Ta$_{2}$InBa$_{4}$TlO$_{12}$ (R$\bar{3}$), (01$\bar{1}$8)-oriented surface / r2SCAN / γ$_{surf}$ 1.18 J/m^2
MnP-type MoAs (Pnma), (011)-oriented surface / r2SCAN / γ$_{surf}$ 1.38 J/m^2
LiSbTe$_{2}$ (R$\bar{3}$m), (01$\bar{1}$5)-oriented surface / r2SCAN+rVV10 / γ$_{surf}$ 0.40 J/m^2
YTbAs$_{2}$ (P4/mmm), (001)-oriented surface / r2SCAN+rVV10 / γ$_{surf}$ 0.91 J/m^2
Sn$_{3}$Cu$_{2}$Mn$_{2}$ (Pnma), (101)-oriented surface / r2SCAN / γ$_{surf}$ 0.83 J/m^2
OsRuP$_{4}$ (P2/m), (010)-oriented surface / r2SCAN+rVV10 / γ$_{surf}$ 2.22 J/m^2
Cu$_{2}$KBS$_{3}$ (Pnma), (010)-oriented surface / r2SCAN+rVV10 / γ$_{surf}$ 0.37 J/m^2
Al$_{5}$Ir$_{3}$Os$_{5}$Fe$_{2}$Ta$_{2}$ZrHf$_{2}$ (C2), (110)-oriented surface, ISPIN = 1 / r2SCAN (remark: may be polar) / γ$_{surf}$ 3.11 J/m^2
PdRhO4 (P2/m), (101) surface / r2SCAN / γ$_{surf}$ 1.31 J/m^2
Th (Fm$\bar{3}$m), (111)-oriented surface / r2SCAN / γ$_{surf}$ 1.11 J/m^2
WTl$_{2}$O$_{4}$ (P$\bar{1}$), (010)-oriented surface / r2SCAN+rVV10 / γ$_{surf}$ 0.35 J/m^2
Pt$_{2}$IrTi (P4/mmm), (001)-oriented surface / r2SCAN / γ$_{surf}$ 2.67 J/m^2
ZrSc$_{4}$N$_{5}$ (Cmmm), (010)-oriented surface / r2SCAN / γ$_{surf}$ 1.44 J/m^2
Co3WN4 (Pmn21), (010) surface / r2SCAN / γ$_{surf}$ 1.03 J/m^2
ordered Sn$_{0.25}$Ge$_{0.75}$Se$_{2}$O$_{6}$ (R$\bar{3}$), (02$\bar{2}$1)-oriented surface / r2SCAN+rVV10 / γ$_{surf}$ 0.94 J/m^2
Sn$_{2}$Ca$_{3}$Se$_{5}$ (I4/mmm), (001)-oriented surface / r2SCAN+rVV10 / γ$_{surf}$ 0.45 J/m^2
ordered Ga$_{0.25}$Al$_{0.75}$Sb$_{0.25}$As$_{0.75}$ (Pmm2), (010)-oriented surface / r2SCAN / γ$_{surf}$ 0.66 J/m^2
VTaLa$_{2}$O$_{6}$ (P2$_{1}$/c), (110)-oriented surface / r2SCAN / γ$_{surf}$ 1.17 J/m^2
Ga$_{6}$Cu$_{6}$Te$_{5}$Se$_{7}$ (P1), (201)-oriented surface / r2SCAN+rVV10 / γ$_{surf}$ 0.57 J/m^2
Ba2Sr2As3 (I213), (310) surface / r2SCAN / γ$_{surf}$ 0.53 J/m^2
LaSiO$_{3}$ (P2$_{1}$/c), (101)-oriented surface / r2SCAN / γ$_{surf}$ 0.77 J/m^2
triclinic WO$_{3}$ (P$\bar{1}$), (100)-oriented surface / r2SCAN / γ$_{surf}$ 1.00 J/m^2
Ag2ZnSiSe4 (I-4), (211) surface / r2SCAN+rVV10 / γ$_{surf}$ 0.52 J/m^2
SnMg$_{2}$SeI$_{4}$ (Cmcm), (011)-oriented surface / r2SCAN (remark: perhaps lowered by a distortion) / γ$_{surf}$ 0.05 J/m^2
Sn4Nb8W5O39 (P4), (100) surface / r2SCAN (remark: may be polar) / γ$_{surf}$ 1.04 J/m^2
Zr$_{2}$HfS (P4$_{2}$/n), (121)-oriented surface / r2SCAN / γ$_{surf}$ 1.61 J/m^2
ordered BSe$_{0.5}$S$_{0.5}$ (R3m), (11$\bar{2}$0)-oriented surface / r2SCAN / γ$_{surf}$ 0.92 J/m^2
VCu$_{3}$Se$_{2}$S$_{2}$ (Cmm2), (021)-oriented surface / r2SCAN (remark: may be polar) / γ$_{surf}$ 0.63 J/m^2
WYO$_{4}$ (P$\bar{1}$), (010)-oriented surface / r2SCAN / γ$_{surf}$ 0.98 J/m^2
AuMn$_{4}$B$_{4}$ (Immm), (010)-oriented surface / PBEsol / γ$_{surf}$ 1.88 J/m^2
Th$_{2}$CAs (I$\bar{4}$2d), (110)-oriented surface / r2SCAN+rVV10 / γ$_{surf}$ 1.34 J/m^2
Ti$_{3}$O (Pmma), (601)-oriented surface / r2SCAN / γ$_{surf}$ 2.23 J/m^2